Calculated properties

[DFT-r2SCAN] hexagonal intermetallic HoScOs (11-20) surface (space group P-62m): surface energy σ = 1.4 J m⁻²
[DFT-r2SCAN] In3O4 (space group Fd-3m), (310) surface: surface energy σ = 0.6 J m⁻²
[DFT-r2SCAN] orthorhombic Fe2TiO5 (iron titanium oxide) (space group Cmc2_1), (1 0 0) surface: surface energy σ = 1.0 J m⁻²
[DFT-r2SCAN] pyrochlore Ca2Ta2O7 (1 1 1) surface: surface energy σ = 1.6 J m⁻²
[r²SCAN+rVV10] tetragonal CaCdZn2Se4 (calcium cadmium zinc selenide) (space group I-4), (1 0 1) surface: surface energy σ = 0.6 J m⁻²
[DFT-r2SCAN] Heusler Fe2CrAl (3 3 1) surface: surface energy σ = 2.4 J m⁻²
[DFT-r2SCAN] α-La2S3 (2 0 1) surface: surface energy σ = 0.6 J m⁻²
[r²SCAN+rVV10] trigonal InSnSb (indium tin antimonide) (space group P3m1), (01-12) surface: surface energy σ = 0.6 J m⁻²
[DFT-r2SCAN] orthorhombic intermetallic TmMn6Al6 (3 1 0) surface (space group Imm2): surface energy σ = 1.7 J m⁻²
[DFT-PBEsol] orthorhombic intermetallic YZr (1 0 0) surface (space group Pbcm): surface energy σ = 0.8 J m⁻²
[DFT-r2SCAN] TeS2 (space group R-3m), (0001) surface: surface energy σ = 0.0 J m⁻²
[DFT-r2SCAN] RaSc2F8 (space group C2/m), (11-1) surface (remark: may be polar): surface energy σ = 1.2 J m⁻²